First-principles data

Task: estimate the r2SCAN result for Y<sub>4</sub>MgAgAl<sub>2</sub> (R-3m).
Answer: bare intraband plasma frequency ħω_p 2.62 eV, lowest volume plasmon energy E<sub>p</sub> 12.47 eV, Q<sub>LSP</sub> (−ε′/ε″) at 633 nm 0.03, solar absorptance at zero transmittance 46 %, daylight transmittance of a 10 nm film 25 % and width of the hyperbolic region 0.00 eV

Q: What does r2SCAN give for V<sub>2</sub>C (Pnma)?
A: The bare intraband plasma frequency ħω_p is 2.08 eV, the minimum unscreened plasma energy over polarizations is 2.01 eV, the lowest volume plasmon energy E<sub>p</sub> is 12.84 eV, the solar absorptance at zero transmittance is 41 %, the daylight transmittance of a 10 nm film is 17 % and the width of the hyperbolic region is 0.00 eV.

Task: estimate the r2SCAN result for NpNiSi<sub>3</sub> (I4mm).
Answer: bare intraband plasma frequency ħω_p 3.99 eV, minimum unscreened plasma energy over polarizations 2.52 eV, lowest volume plasmon energy E<sub>p</sub> 17.16 eV, solar absorptance at zero transmittance 44 %, daylight transmittance of a 10 nm film 19 % and width of the hyperbolic region 0.00 eV

Q: What does r2SCAN give for YbNiSi<sub>2</sub> (Cmcm)?
A: The bare intraband plasma frequency ħω_p is 4.27 eV, the minimum unscreened plasma energy over polarizations is 3.34 eV, the lowest volume plasmon energy E<sub>p</sub> is 17.21 eV, the solar absorptance at zero transmittance is 44 %, the daylight transmittance of a 10 nm film is 36 % and the width of the hyperbolic region is 0.00 eV.

Task: estimate the r2SCAN+rVV10 result for Ba<sub>2</sub>Sr<sub>4</sub>As<sub>3</sub>F<sub>2</sub> (I4/mmm).
Answer: bare intraband plasma frequency ħω_p 1.92 eV, minimum unscreened plasma energy over polarizations 0.32 eV, lowest volume plasmon energy E<sub>p</sub> 9.23 eV, solar absorptance at zero transmittance 75 %, daylight transmittance of a 10 nm film 65 % and width of the hyperbolic region 0.41 eV

Q: What does r2SCAN give for SrCu<sub>4</sub>Al<sub>6</sub> (P-6m2)?
A: The bare intraband plasma frequency ħω_p is 4.68 eV, the minimum unscreened plasma energy over polarizations is 3.99 eV, the lowest volume plasmon energy E<sub>p</sub> is 14.45 eV, the Q<sub>LSP</sub> (−ε′/ε″) at 633 nm is 0.36, the solar absorptance at zero transmittance is 32 % and the daylight transmittance of a 10 nm film is 17 %.

Q: What does r2SCAN give for LaSc<sub>2</sub>Zn<sub>3</sub> (P4/mmm)?
A: The bare intraband plasma frequency ħω_p is 3.41 eV, the minimum unscreened plasma energy over polarizations is 2.38 eV, the lowest volume plasmon energy E<sub>p</sub> is 12.44 eV, the solar absorptance at zero transmittance is 42 %, the daylight transmittance of a 10 nm film is 23 % and the width of the hyperbolic region is 0.00 eV.

Q: What does r2SCAN give for RaHg<sub>4</sub> (I4/mmm)?
A: The bare intraband plasma frequency ħω_p is 4.29 eV, the minimum unscreened plasma energy over polarizations is 3.89 eV, the lowest volume plasmon energy E<sub>p</sub> is 6.61 eV, the Q<sub>LSP</sub> (−ε′/ε″) at 633 nm is 0.47, the solar absorptance at zero transmittance is 37 % and the daylight transmittance of a 10 nm film is 27 %.